La₂Zr₂S₇ (lanthanum zirconium sulfide) [Fd3̄m, cubic] by DFT-r2SCAN → electron effective mass 0.37 m0